A neutral Pt vacancy (next to 2 Ni and 10 Pt) in Pt7Ni5 [P2/m] (24-atom cell) was studied in hybrid DFT (HSE06), where its density of states within about 0.4 eV of the Fermi level equals 0.425 states/eV per atom, its spin polarisation near the Fermi level equals -22.39 %, its net spin moment of the cell equals 14.69 μB and its largest spin moment on one atom equals 1.395 μB.
FePd2S2 [Ibam] was studied in PET-OMat-S (machine-learned potential), where its bulk modulus equals 114 GPa.
The (100) surface of SnGe2Se2Te [Cmc21] (8.7 Å film) was studied in vdW-DF2, where its electron affinity equals 4.10 eV.
In3P2As [C2] was studied in DFT-PBEsol (remark: without LO-TO splitting), where its top optical phonon equals 326 cm-1.
A cadmium-for-scandium substitution in trigonal Sc$_2$C [P-3m1] (1 of 18 replaced) was studied in DFT (r2SCAN), where its density of states within about 0.4 eV of the Fermi level equals 0.658 states/eV per atom.
Within DFT (r2SCAN), monoclinic Au$_2$In$_2$SnBi [Cm] is found to have a density of 10.31 g/cm³, a mean distance to the nearest neighbour of 2.809 Å, a mean distance from Bi to its 3 nearest neighbours of 2.957 Å and a mean distance from Sn to its 3 nearest neighbours of 2.859 Å.
Within hybrid DFT (HSE06), K3Sb2 [C2/c] is found to have a calculated band gap of 0.00 eV.
Within DFT (LDA), a gallium-for-platinum substitution in rhombohedral CoPtGe$_4$ [R-3m] (1 of 4 replaced) (remark: doubtful: it includes the strain energy of another functional's geometry) is found to have a substitution energy of 1.78 eV.